crystal, space group, case, functional, remark, result
double perovskite Ca2FeOsO6, -, "neutral interstitial fluorine atom, supercell of 40 atoms", r²SCAN+rVV10, "doubtful: the cells may be in different spin or electronic states, so their differences needn't come from the stated change", net spin magnetic moment per cell 19 μ_B
B2 PdIn, -, "iron-for-palladium substitution, Fe doping level: 12.5%", HSE12, doubtful, net spin magnetic moment per cell 2.5 μ_B
tetragonal CaWO4, -, "magnesium-for-tungsten substitution, 1 out of 8", r²SCAN+D3(BJ), -, net spin magnetic moment per cell 4 μ_B; highest spin moment of any atom 0.803 μ_B
Ruddlesden-Popper Ba2SnO4, I4/mmm, "C substituting for O (next to 1 Sn), 25% C", r2SCAN meta-GGA, -, net spin magnetic moment per cell 2 μ_B; highest spin moment of any atom 1.234 μ_B